DFT results

A (010) film of MoCr (about 11 Å thick ({110} on the underlying cubic axes)) was studied in rSCAN, where its electron work function equals 4.70 eV.
A (10-10) slab of SnTi2 (about 8 Å thick, with lead in place of the outermost tin) was studied in DFT-r2SCAN, where its electron work function equals 4.22 eV.